Computed values

Compound, Symmetry, System, Method, Remark, Result
baddeleyite-type HfO2, -, "pair made of a calcium substitutional on hafnium and a carbon substitutional on oxygen, charge -1, spin 1/2, on the O site with 3 Hf at a mean 2.08 Å, about C1 symmetry, nucleus: O with 1 C at 1.47 Å and 3 Hf at 2.19 to 2.23 Å, 1.47 Å from the atom with the most spin", r2SCAN on HSE06 geometries, in a test radical the isotropic part was over 25% off the all-electron value, isotropic hyperfine interaction with the oxygen-17 nucleus -21.0 MHz; A_dip(¹⁷O) (A∥ = A_iso + 2A_dip) -10.7 MHz
sapphire (Al2O3), -, "platinum at an interstitial site, charge +1, spin 1/2, about C1 symmetry, nucleus: O with 4 Al at 1.91 to 2.06 Å and 1 Pt at 2.23 Å, 2.23 Å from the atom with the most spin", DFT-HSE06, -, isotropic hyperfine interaction with the oxygen-17 nucleus -65.2 MHz; A_dip(¹⁷O) (A∥ = A_iso + 2A_dip) -14.1 MHz; ¹⁷O quadrupolar coupling constant C_Q 2.36 MHz; asymmetry parameter η 0.79; Voronoi atomic spin population ρ 0.085 electrons; s-projected spin magnetization within the atom's PAW sphere 0.008 electrons
monoclinic O2Zr, P2_1/c, "pair made of a niobium substitutional on zirconium and a germanium substitutional on zirconium, charge -2, spin 1/2, about C1 symmetry, nucleus: O with 1 Nb at 2.02 Å and 2 Zr at 2.11 to 2.16 Å, 2.02 Å from the atom with the most spin", DFT-HSE06, -, isotropic hyperfine interaction with the oxygen-17 nucleus 3.39 MHz; A_dip(¹⁷O) (A∥ = A_iso + 2A_dip) -3.98 MHz; Voronoi atomic spin population ρ 0.032 electrons; p-orbital spin population in the atom's PAW sphere 0.004 electrons